Computed values

amorphous HfO2 with 6.7 OH per nm², surface Hf atom (bonded to 5 O, and to O and Cl of the adsorbate; 3.0 Å below the adsorbate-free surface's top heavy atom) beside reacted SOCl2 (split into ClO2S (with O from the slab, on Hf) and Cl (on Hf)), coverage 0.84 per nm² by HSE06 ΔSCF on r2SCAN+rVV10 geometries (remark: its lab check passed, but had no case like this; one small patch, and a learned potential made the glass; other products may be lower; less sure for a transition metal in a compound) -> XPS chemical shift of Hf 4f7/2 from the substrate component 0.61 eV